Computed values

Task: estimate the DFT-PBEsol result for HfO2 in the monoclinic P21/c phase with cation-site fractions of 12.5% Gd and 6.25% Ce and a compensating O-site vacancy fraction of 3.12% (stress-free, one quasi-random Hf26Gd4Ce2O62 cell) (remark: not checked against measurements).
Answer: shortest pseudocubic lattice parameter 5.194 Å, pseudocubic lattice parameter bpc, with apc ≤ bpc ≤ cpc 5.206 Å and maximum pseudocubic lattice parameter 5.356 Å

Task: estimate the DFT (r2SCAN) result for monoclinic (P21/c) Hf0.5Zr0.5O2 with Ti on 37.5% of the cation sites (stress-free, one quasi-random Ti12Hf10Zr10O64 cell) (remark: not checked against measurements).
Answer: shortest pseudocubic lattice parameter 5.025 Å, pseudocubic lattice parameter bpc, with apc ≤ bpc ≤ cpc 5.070 Å and maximum pseudocubic lattice parameter 5.268 Å